Computed values

With r2SCAN+rVV10, we obtain for a surface O atom (bonded to Si; accepting an H bond from N, accepting an H bond from O; 0.4 Å below the adsorbate-free surface's top heavy atom) beside reacted SiMe3(NEt2) (turned into C7H20NSi (with H from the slab, with no bond to the surface)) on amorphous SiO2 with 4.1 OH per nm² (coverage 0.69 per nm²) (remark: one small patch, and a learned potential made the glass; the surface is metastable, as it has a lower form; other products may be lower) an oxygen–silicon bond length of 1.58 Å, a d(H···A) of the H-bond accepted from O of 1.65 Å and a d(H···A) of the H-bond accepted from N of 1.44 Å.